First-principles data

## H-terminated Ge(100)-(2×1), one H per surface dimer atom, reaction Ge-H* + MoF6 → Ge-MoF5* + HF, 1.28 nm² of surface per supercell
r2SCAN+rVV10 results
H-F distance at the transition state (a bond that the reaction forms): 1.26 Å
Mo-Ge distance at the transition state (a bond that the reaction forms): 3.05 Å
Ge-H distance at the transition state (a bond that the reaction breaks): 1.76 Å
lower bound on the transition state's imaginary frequency: 870 cm-1